DFT results

Calculations on ordered Cd₀.₇₅Hg₀.₂₅Te (space group Pm, #6) (ε_[010] = -3%, uniaxial) with DFT (r2SCAN) yield a calculated smallest direct gap of 0.522 eV. In experiments on Cd0.75Hg0.25Te (alloy, F-43m), the optical gap is 1.15 eV (film, electrodeposited as x = 0.72, annealed at 300 C with Hg loss, optical absorption).
With hybrid DFT (HSE06), we obtain for ordered Hg₀.₅Zn₀.₅Se₀.₅Te₀.₅ (space group R3m, #160) (-3% biaxial strain parallel to (101̄0), zero out-of-plane strain) a calculated smallest direct gap of 0.679 eV.
With HSE06@PBE, we obtain for MgSe (space group P6₃mc, #186) a calculated smallest direct gap of 3.416 eV. When MgSe (zinc blende, F-43m) is measured, the band gap is 4.05 eV (300 K).
With revPBE+SOC, we obtain for hexagonal diamond Si (space group P63/mmc) a calculated smallest direct gap of 1.026 eV. Experimentally, Si (Fd-3m) has a smallest direct gap of 3.4 eV (298 K, at Γ).